Simulation summary

Compound	Symmetry	Case	Method	Remark	Minimum As–Zn interatomic distance in charge state +1 [Å]	off-center displacement of As (charge state +1) [Å]
cubic ordered Mg0.25Zn0.75Se	#215	substitutional As impurity at the Se site (As_Se), ordered alloy	r2SCAN	this charge state isn't settled	2.41	0.74